HSE06 hybrid DFT predicts that BaCdP [C2/m] has a complexity factor of the holes in HSE06 of 2.0, a hole mass in HSE06, in the lightest direction of 0.92 mₑ, a hole mass in HSE06, in the heaviest direction of 2.75 mₑ, a least vertical distance from the holes' band to the next, near its edge, in HSE06 of 0.77 eV, an assured complexity factor of the holes in HSE06 of 2.0 and an assured density-of-states mass of the holes in HSE06 of 2.23 mₑ.

HSE06 hybrid DFT predicts that MgTe [F-43m] has a complexity factor of the holes in HSE06 of 2.0, a hole mass in HSE06, in the lightest direction of 0.92 mₑ, a hole mass in HSE06, in the heaviest direction of 0.92 mₑ, a least vertical distance from the holes' band to the next, near its edge, in HSE06 of 0.00 eV, an assured complexity factor of the holes in HSE06 of 2.0 and an assured density-of-states mass of the holes in HSE06 of 1.48 mₑ.

HSE06 hybrid DFT predicts that MgB4 [Pnma] has a complexity factor of the holes in HSE06 of 1.4, a hole mass in HSE06, in the lightest direction of 0.15 mₑ, a hole mass in HSE06, in the heaviest direction of 0.65 mₑ, a least vertical distance from the holes' band to the next, near its edge, in HSE06 of 2.06 eV, an assured complexity factor of the holes in HSE06 of 1.4 and an assured density-of-states mass of the holes in HSE06 of 0.38 mₑ.

HSE06 hybrid DFT predicts that GaAl2P3 [Cc] has a complexity factor of the holes in HSE06 of 2.9, a hole mass in HSE06, in the lightest direction of 0.60 mₑ, a hole mass in HSE06, in the heaviest direction of 0.63 mₑ, a least vertical distance from the holes' band to the next, near its edge, in HSE06 of 0.00 eV, an assured complexity factor of the holes in HSE06 of 2.9 and an assured density-of-states mass of the holes in HSE06 of 1.25 mₑ.

HSE06 hybrid DFT predicts that Be2SnSiAs4 [I-4] has a complexity factor of the holes in HSE06 of 0.8, a hole mass in HSE06, in the lightest direction of 0.29 mₑ, a hole mass in HSE06, in the heaviest direction of 0.39 mₑ, a least vertical distance from the holes' band to the next, near its edge, in HSE06 of 0.10 eV, an assured complexity factor of the holes in HSE06 of 0.8 and an assured density-of-states mass of the holes in HSE06 of 0.28 mₑ.

HSE06 hybrid DFT predicts that Hg3BeSe4 [I-42m] has a complexity factor of the holes in HSE06 of 0.7, a hole mass in HSE06, in the lightest direction of 0.58 mₑ, a hole mass in HSE06, in the heaviest direction of 0.71 mₑ, a least vertical distance from the holes' band to the next, near its edge, in HSE06 of 0.07 eV, an assured complexity factor of the holes in HSE06 of 0.7 and an assured density-of-states mass of the holes in HSE06 of 0.46 mₑ.

HSE06 hybrid DFT gives HgCd3S4 [P-43m] a complexity factor of the holes in HSE06 of 2.6, a hole mass in HSE06, in the lightest direction of 0.90 mₑ, a hole mass in HSE06, in the heaviest direction of 0.90 mₑ, a least vertical distance from the holes' band to the next, near its edge, in HSE06 of 0.00 eV, an assured complexity factor of the holes in HSE06 of 2.6 and an assured density-of-states mass of the holes in HSE06 of 1.71 mₑ.

HSE06 hybrid DFT predicts that Cd2SnSiP4 [I-4] has a complexity factor of the holes in HSE06 of 1.6, a hole mass in HSE06, in the lightest direction of 0.49 mₑ, a hole mass in HSE06, in the heaviest direction of 0.67 mₑ, a least vertical distance from the holes' band to the next, near its edge, in HSE06 of 0.04 eV, an assured complexity factor of the holes in HSE06 of 1.6 and an assured density-of-states mass of the holes in HSE06 of 0.82 mₑ.